Simulation summary

| crystal | symmetry | functional | distance from nickel to the furthest atom in its first coordination sphere [Å] |
|---|---|---|---|
| IrNi₅ | Cmmm, orthorhombic | DFT-r2SCAN | 2.548 |
| Nb₅Ni | Cmmm, orthorhombic | DFT-r2SCAN | 3.303 |